DFT-r2SCAN run on 2H-SiC finished: highest principal lattice thermal conductivity (LTC) at room temperature from an r2SCAN phonon BTE calculation = 501.60 W m⁻¹ K⁻¹
r2SCAN, of the electrons alone, at long wavelengths run on ScGa3N4 in Cm, no. 8 finished: n_max − n_min = 0.032, refraction index = 2.403
DFT-r2SCAN run on rock-salt BaTe in Fm-3m finished: magnetization M = 0.00 μB/atom
phonons alone in PBEsol, with the spins held in order, at 300 K run on FeCo8 in I4/mmm finished: phonon-limited electron mean free path at room temperature = 61.2 nm, electron-phonon resistivity ρ_e-ph at room temperature = 2.40 μΩ cm
DFT-r2SCAN run on SrAg3O4 in Pm-3n, no. 223 finished: bulk elastic modulus = 129 GPa
at 0 K, the Pockels tensor run on SrSnO2 in Pmmn finished: maximum r_ij^S = 0.00 pm/V, best-direction ratio of clamped n³r to the dielectric constant along the field = 0.00 pm/V, largest n³r at constant strain = 0.00 pm/V
r2SCAN+rVV10, harmonic run on La3RuAg in Pnma, no. 62 finished: lowest zone-center optical phonon frequency from r2SCAN (imaginary modes shown as negative) = 25 cm^-1, r2SCAN frequency of the highest-lying Γ phonon before the LO-TO correction = 150 cm^-1, lowest cell-doubling phonon frequency (r2SCAN, negative if imaginary) = 16 cm^-1, frequency of the leading phonon instability in r²SCAN (negative, 0 if no mode is unstable) = 0 cm^-1, phonon cutoff frequency from r2SCAN = 154 cm^-1, r2SCAN phonon frequency averaged over all modes = 83 cm^-1
DFT-HSE06 run on Ag2SiF6 in C2/m, no. 12 finished: calculated VBM–CBM gap = 4.58 eV
DFT-HSE06 run on InAlN2 in P3m1, no. 156 finished: V/N = 12.8 Å3/atom
DFT-r2SCAN run on hcp Hf(11-21) surface finished: work function φ = 3.40 eV; vs lab value: Hf (P63/mmc): work function = 3.53 eV (thermal work function, thermionic)
DFT-r2SCAN run on Sm2InTe in P4/mmm finished: rigidity modulus = 25 GPa, Young modulus = 66 GPa
r2SCAN, of the electrons alone, at long wavelengths run on cubic BaSnO3 in Pm-3m finished: n_max − n_min = 0.000, refraction index = 2.085; vs lab value: refractive index = 1.92 (cubic perovskite, single crystal, at 1800 nm)